First-principles data

We ran HSE06 on B3Cu2I2N3 (space group P321, trigonal) and found that its calculated direct band gap is 3.34 eV and its calculated E_gap with SO coupling is 3.07 eV.
We ran r²SCAN on zinc hafnium oxide (ZnHfO3) (space group R-3, rhombohedral) and found that its magnetic moment per atom is 0.00 Bohr magnetons per atom.
When hafnium gallium antimonide (Hf5GaSb3) (space group P6_3/mcm, hexagonal) is calculated with r²SCAN, the calculated electronic band gap is 0.00 eV.
We ran r²SCAN on LaFe4Co5Si4 (space group I4/mcm) and found that its B_0 is 158 GPa.
We ran r²SCAN on MgNb3C3 (space group I4132) and found that its magnetic moment per atom is 0.00 Bohr magnetons per atom.
We ran r²SCAN on Ni13Si3 (space group Im-3m) and found that its formation energy per atom is -0.30 eV atom⁻¹.
We ran r²SCAN on Cu2NiGe (space group Pmmn) and found that its B_0 is 167 GPa.
We ran r²SCAN on copper scandium sulfide (CuScS2) (space group P3m1, trigonal) and found that its formation energy per atom is -1.49 eV atom⁻¹.